Computed values

According to r²SCAN, orthorhombic Al2B4N3P3 (C222, #21) (+3% [100] uniaxial strain) has a unit cell dimension a of 4.638 Å, a length of lattice vector b of 13.39 Å, a lattice constant c of 4.003 Å, a theoretical density of 3.101 g/cm3, a mean nearest-neighbour (NN) spacing of 1.774 Å and a shortest center-to-vertex distance in the P coordination polyhedron of 2.037 Å.

According to r²SCAN, trigonal In4PSb3 (P3m1, #156) has a unit cell dimension a of 4.511 Å, a lattice constant c of 14.87 Å, a theoretical density of 5.421 g/cm3 and a mean nearest-neighbour (NN) spacing of 2.730 Å.

At the r²SCAN level, cubic lithium tetracyanoborate (LiBC4N4) (P-43m, #215) shows a unit cell dimension a of 5.490 Å, a theoretical density of 1.223 g/cm3 and a mean nearest-neighbour (NN) spacing of 1.280 Å. Measurements on it find a = 5.481 Å (cubic) and a density of 1.228 g/cm³ (cubic, calculated from X-ray cell).

At the r²SCAN level, Hf2SiO (P63/mmc) (+1.5% biaxial strain in the (0001) plane) shows a unit cell dimension a of 3.074 Å, a lattice constant c of 14.38 Å, a theoretical density of 11.32 g/cm3, a mean nearest-neighbour (NN) spacing of 2.424 Å, a shortest center-to-vertex distance in the Si coordination polyhedron of 2.758 Å and a d_max from Si to its first coordination shell of 3.074 Å.

According to r²SCAN, rhombohedral In2Al3As3P2 (R3m, #160) (biaxially strained by +0.5% in the (0001) plane) has a unit cell dimension a of 4.101 Å, a lattice constant c of 49.77 Å, a theoretical density of 4.104 g/cm3, a mean nearest-neighbour (NN) spacing of 2.440 Å, a shortest center-to-vertex distance in the As coordination polyhedron of 2.461 Å and a d_max from As to its first coordination shell of 2.641 Å.

At the r²SCAN level, rhombohedral Y2CS (R3m, #160) shows a unit cell dimension a of 3.681 Å, a lattice constant c of 19.60 Å, a theoretical density of 4.807 g/cm3, a mean nearest-neighbour (NN) spacing of 2.597 Å, a shortest center-to-vertex distance in the S coordination polyhedron of 2.839 Å and a d_max from S to its first coordination shell of 2.878 Å.

At the r²SCAN level, InGa2P3 (I-4m2) (+2.4% biaxial strain in the (001) plane) shows a unit cell dimension a of 4.044 Å, a lattice constant c of 16.52 Å, a theoretical density of 4.268 g/cm3, a mean nearest-neighbour (NN) spacing of 2.424 Å, a shortest center-to-vertex distance in the In coordination polyhedron of 2.537 Å and a d_max from In to its first coordination shell of 2.537 Å.

According to r²SCAN, RuPtAl2 (P4/mmm) has a unit cell dimension a of 4.176 Å, a lattice constant c of 3.121 Å, a theoretical density of 10.68 g/cm3 and a mean nearest-neighbour (NN) spacing of 2.607 Å.